Task: estimate the transition-state theory on r²SCAN+rVV10 result for the etch step (*Si)2(*SiF)SiF → (*Si)2SiF2 + *Si (F moving from its neighbour; once the site has reacted with 1 F2) on bare Si(100), with buckled dimers (p(2×2)) (1.18 nm² cell) (remark: this method missed its lab check on barriers).
Answer: log10[k(25 °C)/s⁻¹] for crossing the barrier -19.2, log10[k(250 °C)/s⁻¹] for crossing the barrier -5.3 and log10[k(600 °C)/s⁻¹] for crossing the barrier 2.1

Task: estimate the transition-state theory on RPBE//r²SCAN+rVV10 result for the reaction SiCl3* + H* → SiCl2* + HCl(g) (elimination from an adsorbed fragment; the group's Cl leaves with the other site's H, and its Si atom bonds to that site) at two bonded surface atoms (Ge-SiCl3 and Ge-H) on silicon (110) passivated with hydrogen except at the sites involved (1.25 nm² supercell) (remark: not checked against measurements; the saddle may be that of another motion).
Answer: log₁₀[k(400 °C)/s⁻¹] for the barrier-crossing step -2.1, log₁₀[k(600 °C)/s⁻¹] for the barrier-crossing step 1.7, log₁₀[k(800 °C)/s⁻¹] for the barrier-crossing step 4.1 and log₁₀[k(1000 °C)/s⁻¹] for the barrier-crossing step 5.7

Task: estimate the transition-state theory on ωB97M-V//r²SCAN+rVV10 result for the reaction W(CO)6 → W(CO)5* + CO (neutral ligand's displacement) on OH-terminated α-cristobalite SiO2(101), 4.9 single SiOH/nm² (1.63 nm² surface cell) (remark: not checked against measurements).
Answer: log10(k/s⁻¹) from the adsorbed state at 300 °C -0.7 and log10(k/s⁻¹) from the adsorbed state at 400 °C 1.4